Computed values

r2SCAN gives NdS2 (P21/c) (at 300 kelvin) a cubic anharmonic force as a percentage of the harmonic force at classical thermal displacements of 16, a percentage share of four-phonon interactions in the scattering of heat-conducting phonons of 5 and a percentage of lattice thermal conductivity from wave-like tunnelling of 5.